First-principles data

## CaPbTeO6 (P312, trigonal)
r²SCAN+rVV10 results
enthalpy of formation: -1.69 eV atom⁻¹

## TaNbC2 (P63/mmc)
r2SCAN results
enthalpy of formation: -0.69 eV atom⁻¹

## K2PdH6 (Fm-3m)
r²SCAN+rVV10 results
enthalpy of formation: -0.29 eV atom⁻¹

## Cd3GeO5 (P4/nmm, tetragonal)
r²SCAN+rVV10 results
enthalpy of formation: -1.52 eV atom⁻¹

## magnesium tetrafluoroborate (Mg(BF4)2) (P-3m1, trigonal)
r2SCAN results
enthalpy of formation: -3.29 eV atom⁻¹

## Zr2Ir9Pt4Al5 (P4/mmm, tetragonal)
r2SCAN results
enthalpy of formation: -0.84 eV atom⁻¹

## Tl2Ta2O7 (Fd-3m, cubic)
r2SCAN results
enthalpy of formation: -2.27 eV atom⁻¹

## KNaThP2 (P-3m1, trigonal)
r²SCAN+rVV10 results
enthalpy of formation: -0.94 eV atom⁻¹

## Ti4Cd5N3 (R3m, rhombohedral)
r2SCAN results
enthalpy of formation: -1.02 eV atom⁻¹

## BaZn2F6 (P-31m, trigonal)
r2SCAN results
enthalpy of formation: -3.12 eV atom⁻¹

## Cs4Zr6SbTe11 (Pm, monoclinic)
r2SCAN results
enthalpy of formation: -1.14 eV atom⁻¹

## KCo2P2 (I4/mmm, tetragonal)
r2SCAN results
enthalpy of formation: -0.58 eV atom⁻¹

## half-Heusler LuPtSb (F-43m, cubic)
r2SCAN results
enthalpy of formation: -1.31 eV atom⁻¹

## rock-salt thallous bromide
r2SCAN results
enthalpy of formation: -0.97 eV atom⁻¹
measured: TlBr (Pm-3m): formation enthalpy -173.2 kJ/mol (298.15 K)

## Rb2PdS2 (Immm)
r²SCAN+rVV10 results
enthalpy of formation: -1.07 eV atom⁻¹

## Al3WN5 (P1, triclinic)
r2SCAN results
enthalpy of formation: -1.02 eV atom⁻¹

## BiICl2 (P-1, triclinic)
vdW-DF3-opt2 results
enthalpy of formation: -0.90 eV atom⁻¹

## K2ThP2 (P-3m1, trigonal)
r2SCAN results
enthalpy of formation: -0.91 eV atom⁻¹

## CaPd6Cd (Pmma)
r2SCAN results
enthalpy of formation: -0.39 eV atom⁻¹

## ordered AuIn2Ga0.5Al0.5 (Amm2, orthorhombic)
r2SCAN results
enthalpy of formation: -0.17 eV atom⁻¹

## lanthanum metaborate (LaB3O6) (C2/c, monoclinic)
r2SCAN results
enthalpy of formation: -2.98 eV atom⁻¹

## Ba2CaH6 (P-3)
r2SCAN results
enthalpy of formation: -0.62 eV atom⁻¹

## DyCuSi3 (I4mm)
r2SCAN results
enthalpy of formation: -0.30 eV atom⁻¹

## aluminium oxyfluoride (AlOF) (Pmmn, orthorhombic)
r²SCAN+rVV10 results
enthalpy of formation: -3.54 eV atom⁻¹

## Zn2ZrON2 (P3m1, trigonal)
HSE06+D3 results
enthalpy of formation: -1.21 eV atom⁻¹

## Cs2EuBr4 (I4/mmm)
r²SCAN+rVV10 results
enthalpy of formation: -2.15 eV atom⁻¹

## LiYSn (F-43m, cubic)
PBE results
enthalpy of formation: -0.48 eV atom⁻¹

## GaAlSiO5 (P-1, triclinic)
PBEsol results
enthalpy of formation: -2.62 eV atom⁻¹

## Ba2Au (P-3m1, trigonal)
PBE results
enthalpy of formation: -0.54 eV atom⁻¹

## CeTh2O6 (P-3m1, trigonal)
r2SCAN results
enthalpy of formation: -4.03 eV atom⁻¹

## Hg2CrO4 (P2/c, monoclinic)
r²SCAN+rVV10 results
enthalpy of formation: -1.21 eV atom⁻¹

## TiSiAs (P4/nmm)
r2SCAN results
enthalpy of formation: -0.66 eV atom⁻¹